Computed values

We ran PBEsol on r2SCAN+rVV10 geometries on a free-standing HfO2 slab (parent phase: polar orthorhombic Pca21, orientation: (011), cation layers: 12) (P ∥ c, 1×2 cell, 1 O²⁻ moved (P− face → P+ face) per 74 Å²) (remark: not checked against measurements) and found that its surface energy (mean of both faces) is 1.6 J/m2, its energy relative to the bulk monoclinic (P21/c) phase is 371.8 meV per cation, its energy of the crystal that it was cut from relative to the bulk monoclinic (P21/c) phase is 60.0 meV per cation, its energy change from the bare film (per pair of charges put on the faces, negative if favorable) is -3.531 eV and its vacuum level at the polarization's positive face minus that at its negative face is -0.03 eV.